{"compound": "ScBi3Se4Te2", "space_group": "Cm", "method": "PET-OMAD-S+D3(BJ) (machine-learned potential)", "frequency of the highest optical mode at Γ in the computed cell [cm⁻¹]": 229.8}